We ran r²SCAN on tetragonal PaBO4 [#141] and found that its shear modulus of elasticity is 83 GPa and its Young's modulus E is 221 GPa. We ran r²SCAN on NaCu2AsSe4 [I-42m] and found that its crystallographic density Dx is 4.77 g/cm3, its decomposition energy ΔEd (compound minus competing phases) is 47 meV per atom and its cohesive energy Ec is 3.11 eV atom⁻¹. When YIrH6 [R-3m] (gap: G0W0, wavelength: 193, period: 100, width: 30, height: 150) is calculated with r2SCAN with the gap of G₀W₀@r2SCAN, with independent particles, the n_film(193 nm) is 2.49 and the thin-film extinction coefficient (k) at λ = 193 nm is 1.58. When monoclinic ordered In0.5Al0.5F2 [#9] is calculated with HSE, the calculated direct band gap is 3.48 eV. We ran r²SCAN on monoclinic TlRh5S8 [#12] and found that its formation energy is -0.57 eV atom⁻¹. We ran r2SCAN+rVV10 on tetragonal CdIn [#123] and found that its a-axis plasma energy ħω_p is 10.95 eV, its plasma energy along the b direction is 10.95 eV, its c-axis plasma frequency is 9.83 eV and its free-carrier plasma frequency along the direction where it is highest is 10.95 eV. When rhombohedral Ti2TaVC4 [#166] (ISPIN = 1) is calculated with r²SCAN, the volume per atom is 10.1 Å3/atom. We ran the Boltzmann equation for a metal (on r2SCAN's electron-phonon coupling, with PBEsol's spin-orbit correction) on orthorhombic tungsten monophosphide and found that its electron MFP at 300 K (r²SCAN, incl. SOC correction if any) is 4.4 nm, its phonon-limited electrical resistivity at 300 K (r2SCAN, including any spin-orbit correction) is 43.67 μΩ-cm, its square-wire resistivity ρ (w = 8 nm, T = 300 K) is 46.0 μΩ-cm, its electron Drude lifetime τD at T = 300 K from r2SCAN, with spin–orbit correction if any is 8.9 fs, its maximum-to-minimum directional resistivity ratio from r2SCAN with any spin-orbit coupling correction is 2.44 and its lowest principal value of ρe-ph at 300 K from r2SCAN with any correction for spin-orbit interaction is 32.59 μΩ-cm. We ran AMSET (on r2SCAN's bands) on orthorhombic In3PS3 [#20] (wavelength: 355, thickness: 2000, diameter: 50, bias: 3, gap: HSE06, bands: semilocal) and found that its μn (photodiode) is 160.7 cm²/(V s) and its photodiode hole mobility μh is 6.1 cm²/(V s). We ran r²SCAN on tetragonal CaAg2Si2 [#129] and found that its calculated VBM–CBM gap is 0.00 eV. We ran phonons alone in r2SCAN, at 300 K on orthorhombic MgCu2Ge [#62] and found that its electronic mean free path ℓ at T = 300 K calculated with r²SCAN is 8.6 nm. When MgAl2SiP4 [I-42m] (temperature: 300) is calculated with Boltzmann equation in PET-MAD, on a structure that the potential relaxed and DFT didn't, the wave-like tunneling fraction of κL at 300 K from the Boltzmann transport equation with a machine learning potential is 0.42 %, the Γ_4ph/Γ_total of heat-carrying modes (300 K, BTE, ML potential) is 6.4 %, the mean free path above which phonons carry half of the heat at 300 K (Boltzmann transport, machine-learned potential) is 227.0 nm, the lattice thermal conductivity κa at 300 K (Boltzmann transport, ML potential) is 46.54 W/(m K), the κ_lat along the b axis at 300 K from the phonon Boltzmann equation with a machine-learned potential is 46.54 W/(m K) and the c-axis lattice thermal conductivity at 300 K from the Boltzmann transport equation with a machine-learned potential is 44.53 W/(m K).